Compound, Symmetry, Case, Method, Remark, Result
C, Fd-3m, "Re on C's site, charge -1", DFT (r2SCAN), -, displacement of Re from the lattice site 0.01 Å
gaseous Te(vinyl)Cl, -, name: chloro(vinyl)tellurium, binary-encounter-Bethe (BEB) theory on Hartree-Fock orbitals with an ωB97M-V threshold, not checked against measurements, total electron-impact ionization cross section at 70 eV 12.8 Å²; total electron-impact ionization cross section at 100 eV 12.1 Å²; total electron-impact ionization cross section at 200 eV 9.13 Å²; total electron-impact ionization cross section at 500 eV 5.17 Å²; total electron-impact ionization cross section at 1000 eV 3.08 Å²
transition structure for the gas-phase conversion of Al(CH₃)₃ and SiF(OSiH₃)₃ into Al(CH₃)₂F and Si(CH₃)(OSiH₃)₃, -, singlet path; second reactant: a molecular model of a fluoride; surface modeled: silica, ωB97X-D3(BJ), -, Si-C distance (forming bond) 2.25 Å; Si-C Mayer bond order (forming bond) 0.53
"SiN:H (Si-rich, amorphous, H content 13 at.%, model Si₅₂N₅₆H₁₆)", -, "reaction Si-N + HF → Si-F + H-N of one molecule with one Si-N bond, at one 1.75 Å bond picked for a low transition state, with the attacked Si bonded to 3 N and 1 Si, and the leaving N to 3 Si at angles of 113° and 116° to the bond", rev-vdW-DF2 on r2SCAN+rVV10 geometries, not checked against measurements; the glass is a bond-switching model, energy of the molecule beside the bond before it reacts (relative to the free gas and the empty glass) -0.74 eV